Computed values

| Crystal | Symmetry | System | Method | Result |
|---|---|---|---|---|
| CuAu14Mg | P4/mmm | substitutional Ag impurity at the Au site (site 4 of 5), 1 in every 28 substituted | SevenNet-l3i5 (machine-learned potential) | substitutional energy 0.16 eV |
| KGaPH | P3m1 | As substituting for P, 11.1% As | HSE06 | theoretical max. energy gap near EF 2.592 eV; theoretical energy gap between occupied and unoccupied states 2.592 eV |
| diplatinum silicide (Pt2Si) | P31m | substitutional Nb impurity at the Pt site (11-fold site), 1 in every 18 substituted | PBEsol | substitutional energy 0.10 eV |
| CdSr2O3 | Immm | neutral F at an interstitial site, 30-atom supercell | PBEsol | net μ_spin per cell 1 Bohr magnetons; largest local magnetic moment (spin contribution) 0.278 Bohr magnetons |
| InPdBa | P2_13 | - | r2SCAN+SOC | E_f -0.67 eV per atom |
| RuTiSi(010) slab | Pnma | 5.9 Å thick layer | mTASK | E_vac − EF 4.05 eV |
| Bi3Ti2Cu | P-4m2 | neutral Cu-on-Bi antisite defect (8-fold site), 24-atom supercell, elemental reference states | r²SCAN | formation energy 1.45 eV |
| Al4CuAg2 | Imm2 | - | PBEsol | lowest Γ-point phonon frequency excluding acoustic modes (imaginary reported as negative) 55.99 1/cm |